Task: estimate the r2SCAN meta-GGA result for Sn7Ti3ScSbO16 (P21, monoclinic).
Answer: density ρ 5.28 g/cm³, formation energy ΔEcp relative to the most competing phases 43 meV atom⁻¹ and cohesive energy 5.40 eV/atom

Task: estimate the r2SCAN meta-GGA result for Ni4Al3Si (nickel aluminum silicide) (R-3m, rhombohedral).
Answer: density ρ 6.20 g/cm³, formation energy ΔEcp relative to the most competing phases 18 meV atom⁻¹ and density of states at the Fermi level 0.33 per eV per atom

Q: What does r2SCAN meta-GGA give for Mn2BiTe (Pmma)?
A: The density ρ is 7.59 g/cm³, the cohesive energy is 2.97 eV/atom and the density of states at the Fermi level is 0.286 per eV per atom.

Q: What does r2SCAN meta-GGA give for Ba4Al6O13 (barium aluminum oxide) (R32, rhombohedral)?
A: The density ρ is 4.13 g/cm³, the formation energy ΔEcp relative to the most competing phases is 14 meV atom⁻¹ and the cohesive energy is 6.17 eV/atom.

Task: estimate the r2SCAN meta-GGA result for the Mn-Co-Ir compound MnCo2Ir5 (Amm2, orthorhombic).
Answer: density ρ 17.61 g/cm³, formation energy ΔEcp relative to the most competing phases 79 meV atom⁻¹, cohesive energy 6.09 eV/atom and density of states at the Fermi level 0.74 per eV per atom

Q: What does r2SCAN meta-GGA give for AlPaBr8 (aluminum protactinium bromide) (Pm, monoclinic)?
A: The density ρ is 4.07 g/cm³, the formation energy ΔEcp relative to the most competing phases is 16 meV atom⁻¹ and the cohesive energy is 3.51 eV/atom.

Task: estimate the r2SCAN meta-GGA result for Zr8Pb5C6 (zirconium lead carbide) (P2/m, monoclinic).
Answer: density ρ 8.35 g/cm³, formation energy ΔEcp relative to the most competing phases 52 meV atom⁻¹, cohesive energy 6.26 eV/atom and density of states at the Fermi level 0.24 per eV per atom

Task: estimate the r2SCAN meta-GGA result for the Y-Sc-Co-Ga compound YSc2Co12Ga3 (P6/mmm, hexagonal).
Answer: density ρ 7.36 g/cm³, formation energy ΔEcp relative to the most competing phases 59 meV atom⁻¹, cohesive energy 4.51 eV/atom and density of states at the Fermi level 0.72 per eV per atom

Task: estimate the r2SCAN+rVV10 result for Ca5Sn2As6 (calcium tin arsenide) (Pbam, orthorhombic).
Answer: density ρ 4.45 g/cm³, formation energy ΔEcp relative to the most competing phases 11 meV atom⁻¹ and cohesive energy 3.84 eV/atom

Task: estimate the r2SCAN meta-GGA result for ordered In0.8Al0.2N (Cm, monoclinic).
Answer: density ρ 6.41 g/cm³, formation energy ΔEcp relative to the most competing phases 34 meV atom⁻¹ and cohesive energy 4.08 eV/atom

Q: What does r2SCAN meta-GGA give for Mn2Co3As (manganese cobalt arsenide) (P63/mmc, hexagonal)?
A: The density ρ is 7.76 g/cm³, the cohesive energy is 4.09 eV/atom and the density of states at the Fermi level is 0.50 per eV per atom.

Q: What does r2SCAN meta-GGA give for the Fe-Co-Be compound FeCoBe2 (I4/mmm, tetragonal)?
A: The density ρ is 5.81 g/cm³, the formation energy ΔEcp relative to the most competing phases is 124 meV atom⁻¹, the cohesive energy is 4.34 eV/atom and the density of states at the Fermi level is 0.50 per eV per atom.